Relaxed structures from a DFT study of Ni on Si's site at the Frank partial of vacancy type in Si (Fd-3m)

They can include metastable forms and reference structures, such as a clean host or a free molecule. Learned potentials proposed many of the starting structures, and made any amorphous part.

The defect in the dipole's cell (NiSi615, charge -2), relaxed in r2SCAN:
616
Lattice="21.269 -20.057 -2.2998 19.0102 20.057 1.6686 0 0 15.3992" pbc="T T T"
Si 31.855 -7.028 -0.551
Si 34.034 -6.033 -0.576
Si 34.047 -3.642 -0.595
Si 29.616 -3.14 -0.56
Si 36.282 -2.781 -0.606
Si 22.995 -13.383 -0.358
Si 23.032 -11.03 -0.366
Si 29.715 -10.593 -0.447
Si 25.261 -10.158 -0.395
Si 25.3 -7.798 -0.397
Si 20.745 -7.292 -0.361
Si 27.489 -6.789 -0.431
Si 20.743 -4.983 -0.36
Si 27.528 -4.412 -0.418
Si 16.356 -4.162 -0.354
Si 22.943 -4.205 -0.369
Si 18.632 -1.131 -0.401
Si 18.437 -17.273 -0.324
Si 20.709 -16.522 -0.337
Si 20.739 -14.171 -0.336
Si 16.181 -13.322 -0.294
Si 16.2 -10.959 -0.29
Si 18.483 -10.338 -0.328
Si 18.505 -8.018 -0.338
Si 14.025 -6.879 -0.294
Si 14.047 -4.543 -0.334
Si 22.793 -1.922 -0.321
Si 24.903 -1.098 -0.272
Si 11.76 -9.719 -0.192
Si 11.735 -7.33 -0.163
Si 24.893 1.169 -0.188
Si 7.359 -6.061 -0.082
Si 7.393 -3.643 -0.04
Si 9.663 -2.891 -0.046
Si 2.817 -0.384 0.05
Si 0.571 0.393 0.03
Si 27.172 1.352 0.03
Si 7.312 0.435 0.135
Si 9.551 -0.351 0.246
Si 30.753 0.352 1.132
Si 32.984 -0.424 1.236
Si 32.921 -2.86 1.334
Si 13.196 -1.364 1.264
Si 39.712 -0.377 1.323
Si 37.471 0.4 1.31
Si 30.727 -6.317 1.391
Si 30.751 -3.896 1.357
Si 15.475 -1.134 1.413
Si 30.616 2.897 1.391
Si 32.882 3.653 1.384
Si 32.917 6.072 1.418
Si 26.367 -13.259 1.539
Si 26.401 -10.883 1.525
Si 28.579 -9.88 1.487
Si 28.623 -7.492 1.481
Si 24.133 -7.136 1.535
Si 24.134 -4.808 1.546
Si 26.323 -3.856 1.524
Si 19.623 -1.915 1.545
Si 15.458 1.133 1.496
Si 28.55 7.349 1.493
Si 28.521 9.735 1.523
Si 21.856 -17.287 1.587
Si 24.115 -16.492 1.575
Si 17.315 -14.124 1.623
Si 24.139 -14.129 1.564
Si 19.593 -13.422 1.595
Si 19.625 -11.082 1.593
Si 21.88 -10.315 1.565
Si 15.108 -10.096 1.643
Si 21.905 -7.981 1.56
Si 15.111 -7.751 1.626
Si 17.401 -7.24 1.589
Si 17.425 -4.941 1.574
Si 19.644 -4.222 1.566
Si 12.973 -3.652 1.59
Si 21.766 -1.145 1.595
Si 21.719 1.156 1.643
Si 17.573 1.951 1.551
Si 23.941 4.189 1.643
Si 26.246 4.568 1.627
Si 26.26 6.901 1.605
Si 21.777 8.04 1.639
Si 21.793 10.358 1.644
Si 24.076 10.977 1.608
Si 24.092 13.338 1.624
Si 12.834 -10.651 1.717
Si 26.089 -1.565 1.67
Si 23.862 1.918 1.712
Si 17.349 4.227 1.666
Si 12.764 4.428 1.734
Si 19.546 5.004 1.652
Si 19.539 7.313 1.664
Si 14.98 7.815 1.711
Si 15.013 10.176 1.717
Si 17.242 11.048 1.686
Si 17.275 13.4 1.688
Si 19.532 14.189 1.666
Si 19.562 16.539 1.676
Si 21.836 17.289 1.666
Si 8.417 -7.003 1.827
Si 10.662 -6.373 1.788
Si 10.668 -3.953 1.835
Si 12.79 6.809 1.752
Si 10.555 10.621 1.769
Si 3.976 -3.556 1.916
Si 6.248 -2.81 1.904
Si 3.99 2.796 1.95
Si 10.688 3.146 1.931
Si 6.224 3.656 1.938
Si 6.238 6.05 1.911
Si 8.412 7.059 1.878
Si 6.194 -0.395 2.034
Si 27.704 0.135 2.021
Si 3.954 0.402 1.988
Si 10.578 0.678 2.228
Si 29.722 -0.669 2.992
Si 12.632 -0.111 3.134
Si 36.284 -2.781 3.245
Si 36.32 -0.388 3.22
Si 34.086 0.407 3.185
Si 31.866 -7.046 3.313
Si 34.037 -6.036 3.275
Si 34.053 -3.642 3.26
Si 29.596 -3.135 3.264
Si 34.025 2.821 3.294
Si 36.295 3.57 3.277
Si 29.718 -10.6 3.405
Si 27.487 -6.795 3.417
Si 27.517 -4.417 3.427
Si 16.462 -1.898 3.366
Si 14.26 1.591 3.432
Si 29.615 3.968 3.351
Si 29.618 6.388 3.395
Si 31.862 7.017 3.358
Si 18.427 -17.277 3.531
Si 20.703 -16.525 3.515
Si 20.735 -14.174 3.517
Si 22.993 -13.387 3.493
Si 23.029 -11.034 3.486
Si 18.479 -10.342 3.523
Si 25.26 -10.163 3.456
Si 18.5 -8.023 3.512
Si 25.297 -7.803 3.453
Si 20.74 -7.298 3.489
Si 20.734 -4.991 3.489
Si 14.04 -4.548 3.518
Si 16.346 -4.168 3.499
Si 22.935 -4.214 3.477
Si 22.758 -1.933 3.529
Si 18.604 -1.133 3.46
Si 18.534 1.168 3.5
Si 20.67 1.94 3.545
Si 25.165 7.783 3.526
Si 25.167 10.123 3.526
Si 27.444 10.666 3.465
Si 16.177 -13.325 3.557
Si 16.196 -10.963 3.561
Si 14.02 -6.883 3.557
Si 24.864 -1.112 3.575
Si 27.307 3.681 3.56
Si 13.965 3.872 3.634
Si 20.64 4.246 3.572
Si 16.153 4.82 3.604
Si 22.856 4.97 3.561
Si 16.148 7.15 3.627
Si 22.876 7.266 3.561
Si 18.376 7.995 3.598
Si 18.394 10.33 3.606
Si 13.873 10.898 3.65
Si 20.649 11.098 3.577
Si 13.905 13.274 3.644
Si 20.678 13.438 3.586
Si 16.132 14.144 3.619
Si 22.957 14.137 3.56
Si 16.156 16.506 3.617
Si 18.414 17.303 3.606
Si 11.757 -9.722 3.66
Si 11.731 -7.333 3.689
Si 24.829 1.154 3.669
Si 11.653 7.508 3.69
Si 11.694 9.898 3.689
Si 7.36 -6.063 3.771
Si 7.395 -3.644 3.811
Si 9.665 -2.892 3.804
Si 9.554 6.323 3.801
Si 2.817 -0.385 3.906
Si 0.569 0.393 3.89
Si 27.102 1.391 3.862
Si 7.362 2.87 3.865
Si 9.54 3.894 3.85
Si 7.314 0.435 3.982
Si 9.553 -0.352 4.093
Si 30.719 0.362 4.981
Si 13.195 -1.364 5.12
Si 32.956 -0.419 5.08
Si 30.72 -6.303 5.235
Si 30.734 -3.875 5.2
Si 32.911 -2.854 5.179
Si 39.688 -0.377 5.176
Si 37.433 0.396 5.167
Si 30.604 2.901 5.24
Si 32.873 3.651 5.234
Si 28.58 -9.882 5.335
Si 28.624 -7.494 5.327
Si 15.475 -1.135 5.278
Si 32.912 6.069 5.268
Si 28.545 7.344 5.344
Si 21.857 -17.287 5.435
Si 24.115 -16.492 5.424
Si 24.14 -14.129 5.415
Si 19.584 -13.427 5.447
Si 26.367 -13.26 5.389
Si 19.619 -11.087 5.444
Si 26.401 -10.884 5.376
Si 21.876 -10.319 5.416
Si 21.9 -7.985 5.411
Si 17.396 -7.244 5.44
Si 24.129 -7.14 5.385
Si 17.421 -4.945 5.426
Si 24.127 -4.812 5.393
Si 19.639 -4.227 5.417
Si 26.316 -3.861 5.37
Si 12.972 -3.653 5.442
Si 19.611 -1.92 5.398
Si 15.454 1.131 5.375
Si 17.567 1.95 5.449
Si 26.248 6.925 5.445
Si 28.52 9.732 5.374
Si 17.304 -14.131 5.476
Si 15.103 -10.102 5.494
Si 15.107 -7.757 5.477
Si 26.058 -1.573 5.505
Si 21.751 -1.147 5.451
Si 21.656 1.154 5.482
Si 23.781 1.929 5.537
Si 17.349 4.227 5.519
Si 23.926 4.198 5.483
Si 26.227 4.601 5.461
Si 19.547 5.004 5.505
Si 19.538 7.312 5.519
Si 21.777 8.04 5.494
Si 21.793 10.358 5.497
Si 17.242 11.047 5.538
Si 24.077 10.975 5.465
Si 24.093 13.337 5.477
Si 17.274 13.4 5.541
Si 19.531 14.187 5.518
Si 19.56 16.538 5.529
Si 21.835 17.288 5.518
Si 12.83 -10.659 5.568
Si 10.66 -6.378 5.641
Si 12.764 4.43 5.586
Si 12.788 6.812 5.604
Si 14.98 7.815 5.562
Si 15.012 10.176 5.57
Si 10.56 10.609 5.627
Si 8.416 -7.011 5.68
Si 10.667 -3.956 5.687
Si 8.413 7.054 5.729
Si 3.977 -3.557 5.766
Si 6.249 -2.809 5.753
Si 27.672 0.126 5.812
Si 3.961 0.403 5.838
Si 3.991 2.796 5.799
Si 10.687 3.148 5.783
Si 6.225 3.656 5.787
Si 6.238 6.049 5.761
Si 6.199 -0.395 5.883
Si 10.569 0.679 6.076
Si 29.668 -0.657 6.844
Si 12.616 -0.115 6.986
Si 34.026 -6.026 7.129
Si 34.029 -3.633 7.118
Si 29.579 -3.115 7.11
Si 36.267 -2.78 7.1
Si 36.274 -0.388 7.083
Si 34.015 0.399 7.061
Si 36.278 3.563 7.13
Si 31.844 -7.011 7.176
Si 16.475 -1.897 7.225
Si 34.001 2.812 7.151
Si 29.596 3.959 7.205
Si 29.611 6.377 7.248
Si 31.854 7.009 7.209
Si 22.994 -13.385 7.343
Si 23.03 -11.033 7.336
Si 29.715 -10.591 7.259
Si 25.259 -10.162 7.306
Si 25.297 -7.802 7.302
Si 20.737 -7.301 7.34
Si 27.487 -6.801 7.26
Si 20.733 -4.993 7.339
Si 27.523 -4.428 7.263
Si 22.934 -4.216 7.326
Si 18.622 -1.133 7.327
Si 14.233 1.59 7.29
Si 27.443 10.654 7.32
Si 18.43 -17.276 7.376
Si 20.704 -16.524 7.362
Si 20.737 -14.173 7.365
Si 16.16 -13.338 7.41
Si 16.187 -10.975 7.412
Si 18.472 -10.348 7.375
Si 18.496 -8.028 7.363
Si 14.018 -6.888 7.408
Si 14.042 -4.551 7.369
Si 16.349 -4.168 7.353
Si 22.752 -1.936 7.381
Si 24.852 -1.104 7.418
Si 18.587 1.169 7.384
Si 27.278 3.739 7.388
Si 20.64 4.24 7.425
Si 22.849 4.963 7.412
Si 22.877 7.26 7.415
Si 25.166 7.764 7.392
Si 25.167 10.109 7.384
Si 20.65 11.098 7.429
Si 20.679 13.437 7.436
Si 22.958 14.137 7.411
Si 11.751 -9.736 7.512
Si 11.729 -7.343 7.54
Si 24.737 1.165 7.479
Si 20.74 1.935 7.452
Si 13.965 3.875 7.485
Si 16.156 4.823 7.458
Si 16.147 7.152 7.479
Si 11.652 7.51 7.546
Si 18.376 7.997 7.451
Si 18.394 10.33 7.457
Si 13.871 10.901 7.503
Si 13.901 13.278 7.501
Si 16.129 14.145 7.472
Si 16.15 16.509 7.473
Si 18.409 17.303 7.459
Si 7.359 -6.063 7.619
Si 26.986 1.47 7.551
Si 11.691 9.902 7.551
Si 7.394 -3.644 7.66
Si 9.664 -2.892 7.654
Si 2.819 -0.385 7.749
Si 0.571 0.393 7.731
Si 7.362 2.871 7.716
Si 9.539 3.895 7.702
Si 9.553 6.324 7.654
Si 7.313 0.435 7.834
Si 9.55 -0.351 7.944
Si 30.552 0.344 8.899
Si 32.883 -2.847 9.045
Si 13.188 -1.367 8.969
Si 32.857 -0.418 8.97
Si 39.698 -0.377 9.014
Si 37.449 0.398 8.998
Si 30.695 -6.254 9.106
Si 30.68 -3.799 9.091
Si 15.467 -1.135 9.124
Si 30.558 2.854 9.092
Si 32.839 3.628 9.09
Si 32.891 6.044 9.12
Si 26.367 -13.257 9.239
Si 26.401 -10.88 9.227
Si 28.576 -9.869 9.189
Si 28.616 -7.477 9.186
Si 24.133 -7.133 9.234
Si 24.141 -4.803 9.238
Si 26.331 -3.866 9.203
Si 15.446 1.131 9.22
Si 28.537 7.312 9.205
Si 28.516 9.71 9.23
Si 21.857 -17.287 9.284
Si 24.115 -16.491 9.274
Si 17.311 -14.127 9.322
Si 24.14 -14.128 9.264
Si 19.589 -13.423 9.295
Si 19.624 -11.083 9.293
Si 21.879 -10.313 9.265
Si 15.08 -10.129 9.344
Si 21.907 -7.979 9.259
Si 15.096 -7.775 9.327
Si 17.391 -7.251 9.291
Si 17.426 -4.949 9.278
Si 19.65 -4.223 9.271
Si 12.97 -3.655 9.291
Si 19.645 -1.914 9.262
Si 26.142 -1.569 9.288
Si 21.794 -1.141 9.324
Si 17.558 1.951 9.295
Si 23.929 4.178 9.324
Si 26.247 6.884 9.315
Si 21.779 8.036 9.347
Si 21.794 10.355 9.348
Si 24.077 10.973 9.317
Si 24.093 13.335 9.328
Si 12.797 -10.707 9.417
Si 21.797 1.159 9.389
Si 17.353 4.229 9.372
Si 12.763 4.429 9.436
Si 26.23 4.548 9.361
Si 19.554 5.004 9.36
Si 19.539 7.312 9.37
Si 14.979 7.816 9.413
Si 15.013 10.177 9.419
Si 17.242 11.048 9.388
Si 17.275 13.4 9.39
Si 19.532 14.188 9.367
Si 19.562 16.538 9.378
Si 21.836 17.288 9.366
Si 8.415 -7.01 9.527
Si 10.659 -6.379 9.489
Si 10.666 -3.958 9.536
Si 27.542 0.304 9.479
Si 23.968 1.905 9.5
Si 12.79 6.809 9.455
Si 10.55 10.632 9.484
Si 3.977 -3.556 9.615
Si 6.248 -2.809 9.602
Si 3.991 2.796 9.649
Si 10.686 3.147 9.633
Si 6.224 3.657 9.638
Si 6.238 6.051 9.612
Si 8.411 7.06 9.58
Si 6.195 -0.395 9.732
Si 3.958 0.403 9.685
Si 10.568 0.679 9.927
Si 12.615 -0.115 10.836
Si 36.275 -2.78 10.942
Si 29.459 -0.428 10.919
Si 36.306 -0.388 10.907
Si 34.067 0.407 10.871
Si 31.852 -7.025 11.006
Si 34.031 -6.029 10.973
Si 34.04 -3.637 10.958
Si 29.492 -3.004 11.007
Si 34.014 2.817 10.993
Si 36.285 3.567 10.975
Si 29.715 -10.592 11.105
Si 27.477 -6.778 11.118
Si 27.497 -4.398 11.139
Si 16.468 -1.898 11.068
Si 14.234 1.589 11.139
Si 29.467 3.743 11.078
Si 29.528 6.253 11.106
Si 31.792 6.935 11.06
Si 18.432 -17.275 11.223
Si 20.706 -16.523 11.211
Si 20.738 -14.173 11.214
Si 22.995 -13.384 11.191
Si 23.031 -11.032 11.185
Si 18.487 -10.328 11.221
Si 25.259 -10.157 11.156
Si 18.518 -8.004 11.211
Si 25.296 -7.797 11.154
Si 20.764 -7.263 11.188
Si 20.784 -4.944 11.187
Si 14.041 -4.552 11.216
Si 16.348 -4.169 11.199
Si 22.996 -4.14 11.177
Si 22.921 -1.832 11.228
Si 18.613 -1.134 11.167
Si 18.58 1.166 11.219
Si 25.169 7.763 11.242
Si 25.168 10.107 11.233
Si 27.443 10.657 11.166
Si 16.175 -13.322 11.253
Si 16.201 -10.958 11.259
Si 14.017 -6.889 11.256
Si 25.074 -0.987 11.274
Si 25.401 1.322 11.294
Si 20.731 1.932 11.278
Si 27.094 3.392 11.278
Si 13.965 3.874 11.335
Si 20.657 4.239 11.276
Si 16.155 4.824 11.307
Si 22.876 4.953 11.267
Si 16.148 7.153 11.328
Si 22.881 7.252 11.267
Si 18.376 7.997 11.3
Si 18.395 10.331 11.306
Si 13.871 10.901 11.349
Si 20.65 11.098 11.279
Si 13.901 13.278 11.345
Si 20.679 13.437 11.286
Si 16.129 14.145 11.318
Si 22.957 14.137 11.261
Si 16.151 16.508 11.317
Si 18.41 17.303 11.304
Si 11.751 -9.736 11.357
Si 11.728 -7.343 11.386
Si 11.651 7.509 11.392
Si 11.692 9.9 11.393
Si 7.359 -6.062 11.468
Si 7.393 -3.644 11.509
Si 9.663 -2.892 11.503
Ni 27.685 1.177 11.487
Si 9.553 6.324 11.503
Si 2.817 -0.383 11.599
Si 0.569 0.393 11.578
Si 7.36 2.871 11.565
Si 9.538 3.895 11.551
Si 7.311 0.435 11.682
Si 9.548 -0.352 11.792
Si 13.188 -1.368 12.816
Si 33.02 -0.421 12.803
Si 30.804 0.376 12.773
Si 37.451 0.398 12.845
Si 30.71 -6.277 12.925
Si 30.71 -3.837 12.881
Si 32.91 -2.849 12.882
Si 39.699 -0.376 12.864
Si 32.869 3.647 12.935
Si 28.577 -9.87 13.034
Si 28.619 -7.479 13.027
Si 15.467 -1.136 12.97
Si 30.605 2.864 12.978
Si 32.91 6.059 12.967
Si 28.538 7.317 13.041
Si 21.858 -17.287 13.134
Si 24.116 -16.491 13.124
Si 24.14 -14.128 13.113
Si 19.591 -13.42 13.142
Si 26.367 -13.257 13.088
Si 19.626 -11.08 13.141
Si 26.401 -10.88 13.074
Si 21.88 -10.311 13.113
Si 21.908 -7.976 13.11
Si 17.407 -7.234 13.137
Si 24.134 -7.129 13.085
Si 17.439 -4.934 13.121
Si 24.142 -4.799 13.102
Si 19.662 -4.213 13.111
Si 26.316 -3.838 13.091
Si 12.97 -3.656 13.139
Si 19.663 -1.907 13.085
Si 21.817 -1.138 13.132
Si 15.447 1.13 13.066
Si 21.87 1.161 13.148
Si 17.56 1.95 13.133
Si 28.515 9.713 13.069
Si 17.313 -14.123 13.17
Si 15.11 -10.094 13.191
Si 15.115 -7.749 13.175
Si 26.175 -1.537 13.248
Si 24.065 1.896 13.162
Si 17.355 4.229 13.217
Si 23.931 4.173 13.205
Si 26.229 4.527 13.181
Si 19.556 5.005 13.203
Si 26.256 6.867 13.15
Si 19.54 7.312 13.219
Si 21.779 8.036 13.195
Si 21.795 10.355 13.196
Si 17.242 11.049 13.236
Si 24.077 10.974 13.164
Si 24.093 13.336 13.176
Si 17.275 13.401 13.238
Si 19.531 14.189 13.215
Si 19.561 16.539 13.225
Si 21.835 17.29 13.215
Si 12.836 -10.654 13.265
Si 10.659 -6.378 13.336
Si 12.762 4.431 13.284
Si 12.789 6.811 13.302
Si 14.978 7.818 13.26
Si 15.012 10.178 13.267
Si 10.554 10.624 13.323
Si 8.415 -7.01 13.375
Si 10.665 -3.957 13.385
Si 8.411 7.059 13.429
Si 3.976 -3.555 13.464
Si 6.248 -2.808 13.452
Si 27.81 0.169 13.541
Si 3.958 0.403 13.536
Si 3.99 2.796 13.498
Si 10.686 3.147 13.481
Si 6.224 3.657 13.487
Si 6.238 6.051 13.461
Si 6.196 -0.394 13.583
Si 10.565 0.678 13.774
Si 29.733 -0.699 14.595
Si 12.612 -0.117 14.681
Si 34.115 0.405 14.746
Si 36.342 -0.388 14.777
Si 34.027 2.818 14.842
Si 36.295 3.57 14.825
Si 16.483 -1.892 14.909
Si 29.611 3.969 14.91
Si 29.618 6.383 14.948
Si 31.861 7.014 14.907
Si 18.623 1.17 15.033
Si 14.228 1.589 14.981
Si 27.443 10.656 15.011
Si 20.787 1.934 15.066
Si 27.309 3.649 15.116
Si 20.646 4.237 15.125
Si 22.855 4.954 15.122
Si 22.883 7.253 15.112
Si 25.173 7.756 15.079
Si 18.374 7.999 15.147
Si 25.169 10.103 15.077
Si 20.649 11.1 15.126
Si 20.678 13.439 15.134
Si 22.957 14.14 15.108
Si 13.965 3.874 15.181
Si 16.155 4.825 15.152
Si 16.146 7.154 15.175
Si 11.652 7.508 15.24
Si 11.693 9.899 15.239
Si 18.394 10.332 15.154
Si 13.872 10.9 15.199
Si 13.903 13.276 15.193
Si 16.13 14.145 15.167
Si 16.154 16.508 15.165
Si 18.412 17.303 15.154
Si 7.361 2.871 15.415
Si 9.538 3.894 15.401
Si 9.553 6.324 15.351
